When NaGaH4 (P3121) is calculated with r2SCAN, the modulus of rigidity is 8.7 GPa and the Young's modulus E is 22 GPa.
When Cs<sub>2</sub>KCuF<sub>6</sub> (Fm-3m, no. 225) is calculated with r2SCAN, the modulus of rigidity is 20 GPa and the Young's modulus E is 52 GPa.
We ran r2SCAN on SrBCF (Cmce) and found that its modulus of rigidity is 72 GPa and its Young's modulus E is 178 GPa.
We ran PBE on TmAu<sub>3</sub> (Cmcm, no. 63) and found that its modulus of rigidity is 26.4 GPa and its Young's modulus E is 73 GPa.
When LaNi2 (P6/mmm) is calculated with PBE, the modulus of rigidity is 24 GPa and the Young's modulus E is 66 GPa.
When Tl<sub>2</sub>Ag<sub>2</sub>TeS (P2<sub>1</sub>/m, no. 11) is calculated with r2SCAN+rVV10, the modulus of rigidity is 8 GPa and the Young's modulus E is 22 GPa.
When Hf<sub>3</sub>BiN (Cmcm, no. 63) (non-spin-polarized) is calculated with r2SCAN, the modulus of rigidity is 40.7 GPa and the Young's modulus E is 109 GPa.
When CaRh<sub>2</sub>As<sub>2</sub> (I4/mmm, no. 139) is calculated with r2SCAN, the modulus of rigidity is 38 GPa and the Young's modulus E is 102 GPa.
When Si2CN (Pnnm) is calculated with r2SCAN, the modulus of rigidity is 133 GPa and the Young's modulus E is 316 GPa.
We ran r2SCAN on delafossite CuCrO<sub>2</sub> and found that its modulus of rigidity is 60 GPa and its Young's modulus E is 161 GPa.
We ran r2SCAN on KTiTaO<sub>5</sub> (P2<sub>1</sub>/m, no. 11) and found that its modulus of rigidity is 26.1 GPa and its Young's modulus E is 70 GPa.
We ran r2SCAN on Ni2ZrAl (Fm-3m) and found that its modulus of rigidity is 36 GPa and its Young's modulus E is 100 GPa.
We ran r2SCAN+U on heterogenite (CoO<sub>2</sub>H) (R-3m, no. 166) and found that its modulus of rigidity is 79 GPa and its Young's modulus E is 214 GPa.
When RbTe (P-62m) is calculated with r2SCAN+rVV10, the modulus of rigidity is 7 GPa and the Young's modulus E is 17 GPa.
When GdAlSi (I4<sub>1</sub>md, no. 109) is calculated with r2SCAN, the modulus of rigidity is 62 GPa and the Young's modulus E is 152 GPa.
When TlAgS (Pnma, no. 62) is calculated with r2SCAN+rVV10, the modulus of rigidity is 15 GPa and the Young's modulus E is 40 GPa.